First-principles data

[r2SCAN+rVV10] FeSi-type rhenium monosilicide, (001) surface plane, thickness t = 7.1 Å (remark: doubtful: it includes the strain energy of another functional's geometry): γ_surf = 2.9 J/m2
[PET-OMat-S (machine-learned potential)] hcp Cd [P63/mmc], Sn substituting for Cd, under +2% of biaxial strain in the (0001) plane, 1 in 36: ΔE_sub = 0.3 eV
[PBE] intermetallic Au₃AgIn [P3m1], (11-20) surface plane, thickness t = 6.9 Å: vacuum work function = 4.6 eV
[MACE-MPA-0 (machine-learned potential)] Li₈S₃Se [Pm-3m]: V/N = 16 Å^3/atom
[WC] CrGe₂Se₃ [Immm]: net magnetization = 0.7 μ_B/atom
[PBEsol] GaScO₃ (gallium scandium oxide) [Cm]: V/N = 12 Å^3/atom
[PBEsol] IMgScSe₂ [I-4m2], neutral vacancy on the I sublattice, 25 atoms per supercell: average outward displacement of the defect's nearest neighbors = 0.212 Å, largest displacement magnitude among host-lattice atoms = 0.217 Å
[r2SCAN+SOC] HfTi2N3 [P-3m1], (10-10) surface, 10.6 Å film: vacuum work function = 4.1 eV
[r2SCAN+rVV10] antimony phosphate [P2₁/m], 2D slab, 2-layer slab (remark: doubtful): electron effective mass = 3.77 m0
[PBE] Mg2CdZnS4 [P3m1], (11-20) surface, 6.0 Å film: CBM depth below vacuum = 3.5 eV
[PBEsol+D3] Mg₃Zn₂CdTe₆ (magnesium zinc cadmium telluride) [P31m]: electron effective mass = 0.11 m0
[r2SCAN] LiCaP (lithium calcium phosphide) [P-62m], (10-10) surface plane, thickness t = 6.0 Å: ionization potential = 3.1 eV